With DFT (r2SCAN), we obtain for Pd2 Pt1 Zr1 in Cmcm a closest Pd–Pd contact distance of 2.79 Å, a nearest-neighbour Pd–Pt distance of 2.79 Å and a nearest-neighbour Zr–Pt distance of 2.82 Å.